{"formula": "Ba3FeTa2O9 (barium iron tantalum oxide)", "sg": "No. 164", "case": "neutral Ba vacancy (site 1 of 2), 30-atom cell, chemical potentials of the pure elements", "xc": "r²SCAN", "remark": "doubtful: the reference from which the result counts may be unsound", "formation energy [eV]": 5.0}
{"formula": "Hf3PdNiAuAl3", "sg": "No. 143", "case": "neutral Pd-on-Hf antisite, 27-atom cell, chemical potentials of the pure elements", "xc": "r2SCAN+SOC", "remark": "doubtful: it includes the strain energy of another functional's geometry", "formation energy [eV]": 1.1}